Task: estimate the r2SCAN+D3(BJ) result for InGaBP3 (space group P3m1) (-2% uniaxial strain along [0001]).
Answer: E_strained − E_unstrained 5.033 meV/atom and uniaxial normal stress (compression negative) -4.179 GPa